Within r²SCAN-D4/SMD//B3LYP-D4 with 12 explicit outer waters, the aqueous ionization of [Al(C2H6O7P2)(H2O)5]⁺ to [Al(C2H5O7P2)(H2O)4] and H⁺ accompanied by H2O loss (ligand, in any protonation state: 1-hydroxyethane-1,1-diphosphonate) (remark: the same calculation in ωB97M-V/SMD missed its lab check; the method's mean absolute error on like measurements is 2.6 log units) is found to have a negative base-10 logarithm of the acid dissociation constant at 25 °C of -0.8.

Within ωB97M-V/C-PCM//B3LYP-D4 with no outer waters and a literature proton hydration energy, the acid dissociation [Si(C3H3O4)(OH)3] ⇌ [Si(C3H2O4)(OH)3]⁻ + H⁺ in water (ligand, in any protonation state: malonate) (remark: the same calculation in ωB97M-V/SMD missed its lab check) is found to have a negative base-10 logarithm of the acid dissociation constant at 25 °C of 2.4.

the aqueous equilibrium [AlCl2(H2O)4]⁺ ⇌ [AlCl2(OH)(H2O)3] + H⁺ was studied in PBE0-D3(BJ)/SMD//B3LYP-D4 with no outer waters and a literature proton hydration energy (remark: the same calculation in ωB97M-V/SMD missed its lab check; the method's mean absolute error on like measurements is 4.1 log units; a structure keeps a stray imaginary mode), where its negative base-10 logarithm of the acid dissociation constant at 25 °C equals 3.7.

Within LC-ωPBE-D3(BJ)/SMD//B3LYP-D4 with no outer waters and a literature proton hydration energy, the acid-base equilibrium [Si(C3H2O4)(OH)3]⁻ + H2O ⇌ H⁺ + [Si(C3H2O4)(OH)4]²⁻ in water (ligand, in any protonation state: malonate) (remark: the same calculation in ωB97M-V/SMD missed its lab check; the method's mean absolute error on like measurements is 4.1 log units) is found to have a negative base-10 logarithm of the acid dissociation constant at 25 °C of 11.3.

Within PBE0-D3(BJ)/SMD//B3LYP-D4 with no outer waters and a literature proton hydration energy, the aqueous equilibrium [Zn(C2H6O7P2)(H2O)4] ⇌ [Zn(C2H5O7P2)(H2O)4]⁻ + H⁺ (ligand, in any protonation state: 1-hydroxyethane-1,1-diphosphonate) (remark: the same calculation in ωB97M-V/SMD missed its lab check; the method's mean absolute error on like measurements is 4.1 log units) is found to have a negative base-10 logarithm of the acid dissociation constant at 25 °C of 5.2.

Within LC-ωPBE-D3(BJ)/SMD//B3LYP-D4 with no outer waters and a literature proton hydration energy, the aqueous ionization of [MoO(OH)2(H2O)3]⁺ to [MoO(OH)3(H2O)] and H⁺ accompanied by H2O loss (remark: the same calculation in ωB97M-V/SMD missed its lab check; the method's mean absolute error on like measurements is 4.1 log units) is found to have a negative base-10 logarithm of the acid dissociation constant at 25 °C of -1.4.

Within PBE0-D3(BJ)/SMD//B3LYP-D4 with no outer waters and a literature proton hydration energy, the deprotonation of [Ni(C3H4N2)(H2O)5]²⁺ in water to give [Ni(C3H4N2)(OH)(H2O)4]⁺ and H⁺ (ligand, in any protonation state: imidazole) (remark: the same calculation in ωB97M-V/SMD missed its lab check; the method's mean absolute error on like measurements is 4.1 log units) is found to have a negative base-10 logarithm of the acid dissociation constant at 25 °C of 14.5.

Within ωB97M-V/SMD//B3LYP-D4 with no outer waters and a literature proton hydration energy, the aqueous deprotonation reaction [Al(C3H2O4)(H2O)4]⁺ → [Al(C3H2O4)(OH)(H2O)3] + H⁺ (ligand, in any protonation state: malonate) (remark: this method missed its lab check; the method's mean absolute error on like measurements is 4.1 log units) is found to have a negative base-10 logarithm of the acid dissociation constant at 25 °C of 0.9 and a standard-state reaction Gibbs free energy (25 °C) of 5.3 kJ/mol.